DFT results

We ran r²SCAN on the recoil ejection of Cl from the surface of clean Si(100)-p(2×2) buckled-dimer surface after addition of 6.8 Cl atoms per nm² (topmost Cl, bonded to 1 surface Si atom, initial velocity along the outward normal, 1.18 nm² supercell, T = 0 K) (remark: on a coarse k-mesh that may miss the band edges) and found that its calculated pre-kick E_gap of the slab is 1.53 eV.